Task: estimate the DFT (PBEsol) result for a Cd(Li) center in Li2CaGe (space group Fm-3m, no. 225) (1 out of 32).
Answer: ΔE_sub 0.95 eV

Task: estimate the DFT (r2SCAN) result for a Cu(Au) center (3-fold site) in Sr3Au4Al2 (space group C2/m, no. 12) (1 out of 12).
Answer: unit-cell parameter a 11.69 Å, cell length b 4.559 Å, unit cell dimension c 9.023 Å, average bond length at the dopant site (3 nearest neighbors) 2.513 Å and change in cell volume per atom -0.839 %

Q: What does MS1 give for a W(Nb) center in ZrNbRuC (space group P-6m2, no. 187) (1 out of 8)?
A: The DOS within ~0.4 eV of E_F is 0.604 states/eV per atom.

Q: What does DFT (LDA) give for a neutral O(i) center in Sr4RuFeO8 (space group Cmmm, no. 65) (28-atom cell, chemical potentials of the pure elements) (remark: doubtful: it includes the strain energy of another functional's geometry)?
A: The ΔE_f is -0.24 eV.

Task: estimate the PBEsol+SOC result for PuNiC2(010) surface (space group Amm2, no. 38) (4.5-Å-thick slab).
Answer: DOS within ~0.2 eV of E_F 1.680 states/eV per atom, largest local spin magnetic moment μ_spin 4.628 Bohr magnetons and maximum magnitude of the site-projected orbital moment 2.530 Bohr magnetons

Task: estimate the r²SCAN+D3(BJ)-ATM result for SrAuBi (space group P-6m2, no. 187).
Answer: DOS within ~0.2 eV of E_F 0.224 states/eV per atom and mean magnitude of the group velocity on the Fermi surface 3.971 10⁵ m/s

Task: estimate the PET-OMat-S+D3(BJ) (machine-learned potential) result for diarsenic trisulfide (space group C2/m, no. 12).
Answer: E_f -0.20 eV atom⁻¹
Experiment gives As2S3 (orpiment, P21/c) a formation enthalpy of -96.2 kJ/mol (298.15 K).

Task: estimate the HISS result for CdGa5Al5O16 (space group Cm, no. 8).
Answer: theoretical widest DOS gap near the Fermi level E_F 5.389 eV and theoretical E_LUMO − E_HOMO 5.389 eV

Q: What does r²SCAN+rVV10 give for a neutral Co vacancy (site 3 of 3) in TaMoCo5Al (space group Amm2) (32-atom cell, from the pure elements)?
A: The ΔE_f is 0.93 eV.

Task: estimate the DFT (r2SCAN) result for a Mn(Cu) center (site 4 of 4) in Pt3Cu4Al (space group R3m, no. 160) (6.25% Mn-doped).
Answer: DOS within ~0.4 eV of E_F 0.515 states/eV per atom, near-E_F spin polarization 0.51 %, net magnetic moment of the simulation cell (spin only) 4.636 Bohr magnetons and largest local spin magnetic moment μ_spin 4.075 Bohr magnetons

Q: What does DFT (r2SCAN) give for Fe5CoNi4(110) surface (space group P4/m, no. 83) (7.9-Å-thick slab)?
A: The magnetic moment is 1.99 μ_B/atom.

Task: estimate the HSE12 result for Mg3Y3Ag2Zn (space group P31m, no. 157).
Answer: DOS within ~0.4 eV of E_F 0.545 states/eV per atom

Task: estimate the r²SCAN+SOC result for a Hf(Ti) center in Zr3TiWSi3 (space group P-6c2, no. 188) (1 out of 4).
Answer: ΔE_sub 0.33 eV

Q: What does DFT (PBEsol) give for Pd substituting for Co (4-fold site) in Co5B2P (space group Fmmm) (1 in 20) (remark: doubtful: it relaxed to a cell whose proportions differ from the given one's by over 8%)?
A: The DOS within ~0.4 eV of E_F is 0.931 states/eV per atom, the near-E_F spin polarization is -20.28 %, the net magnetic moment of the simulation cell (spin only) is 6.322 Bohr magnetons and the largest local spin magnetic moment μ_spin is 0.580 Bohr magnetons.

Q: What does DFT (PBEsol) give for RbCl3 (space group R-3m, no. 166)?
A: The E_f is -1.08 eV atom⁻¹.

Q: What does DFT (r2SCAN) give for a Cl(O) center (site 3 of 4) in SnGe3O8 (space group P2/m, no. 10) (1 out of 32)?
A: The unit-cell parameter a is 4.552 Å, the cell length b is 2.992 Å, the unit cell dimension c is 9.147 Å, the average bond length at the dopant site (3 nearest neighbors) is 2.267 Å and the change in cell volume per atom is 4.052 %.

Task: estimate the DFT (PBEsol) result for Pd6S (space group P-31c, no. 163).
Answer: DOS within ~0.4 eV of E_F 0.655 states/eV per atom

Task: estimate the r²SCAN+D3(BJ) result for Zr2Ta2Se7S (space group P-3m1, no. 164) (middle pair).
Answer: DOS within ~0.4 eV of E_F 0.355 states/eV per atom

Task: estimate the r²SCAN+D4 result for CuBiS2(100) surface (space group Fdd2, no. 43) (7.6-Å-thick slab).
Answer: E_vac − E_VBM 4.30 eV

Q: What does DFT (r2SCAN) give for an Au(Ag) center (site 1 of 3) in Pt3Ag5 (space group R-3m, no. 166) (1 out of 20)?
A: The DOS within ~0.4 eV of E_F is 0.386 states/eV per atom.

Task: estimate the DFT (PBEsol) result for a Cd(Mo) center in Chevrel-phase Mo3Se4 (1 out of 12).
Answer: theoretical E_LUMO − E_HOMO 0.000 eV

Task: estimate the DFT (r2SCAN) result for CdZn2S2Te (space group P3m1, no. 156).
Answer: theoretical widest DOS gap near the Fermi level E_F 0.711 eV and theoretical E_LUMO − E_HOMO 0.711 eV

Q: What does hybrid DFT (HSE06) give for LiGeBiTe3(11-20) surface (space group P3m1, no. 156) (6.4-Å-thick slab)?
A: The average nearest-neighbor distance is 2.744 Å, the slab thickness between the outermost nuclei is 4.369 Å and the shortest interatomic distance d_min is 2.532 Å.

Task: estimate the DFT (r2SCAN) result for a Se(Te) center in a sheet of ZrTeHI (1 out of 9).
Answer: unit-cell parameter a 3.779 Å, geometric thickness (center to center of the outermost atoms) 4.098 Å, average bond length at the dopant site (6 nearest neighbors) 2.753 Å and relative variation of the area per atom -0.485 %

Task: estimate the hybrid DFT (HSE06) result for MgY2GeO6(11-20) surface (space group R-3, no. 148) (10.8-Å-thick slab).
Answer: electron affinity χ 2.22 eV

Q: What does rev-vdW-DF2 give for Al4InGaSe6 (space group Cm, no. 8) (remark: doubtful)?
A: The effective mass of electrons is 0.42 m₀.

Q: What does HISS give for MgAgCl3(11-20) surface (space group R-3, no. 148) (13.0-Å-thick slab)?
A: The theoretical minimum direct band gap is 5.067 eV.

Task: estimate the optB86b-vdW result for a Re(Mo) center (14-fold site) in Ta2Mo3 (space group I4/mmm, no. 139) (1 out of 15).
Answer: DOS within ~0.4 eV of E_F 0.518 states/eV per atom

Q: What does DFT (PBEsol) give for the (001) surface of VMo4 (space group C2/m) (8.0 Å film)?
A: The surface energy σ is 3.52 J/m².

Task: estimate the WC result for the (010) surface of SrAu2SiSe4 (space group I222) (19.3 Å film).
Answer: electron affinity χ 4.03 eV

Task: estimate the HSE06+D3(BJ) result for a neutral O(i) center in HfZrSSe3 (space group P3m1, no. 156) (48-atom cell, chemical potentials of the pure elements) (remark: doubtful: it includes the strain energy of another functional's geometry).
Answer: ΔE_f -1.38 eV

Q: What does DFT (r2SCAN) give for YSc2N3(100) surface (space group Cmcm, no. 63) (5.7-Å-thick slab)?
A: The E_vac − E_VBM is 3.71 eV.